r2SCAN+D3(BJ) gives Ga6As3PSb2 [P1] (remark: doubtful: it includes the strain energy of another functional's geometry) an alloy formation enthalpy from the Imm2 parent compounds Ga3As2Sb and Ga3P2Sb of 1.264 meV per atom.

PET-OMat-S (machine-learned potential) predicts that Ga3AsPSb [P1] has an alloy formation enthalpy from the Imm2 parent compounds Ga3As2Sb and Ga3P2Sb of 1.803 meV per atom.